Crystal; Space group; Method; Near-Fermi-level density of states (DOS, window half-width ≈ 0.4 eV) [states/eV per atom]
As2TiW; Pmc2_1; r2SCAN meta-GGA; 0.408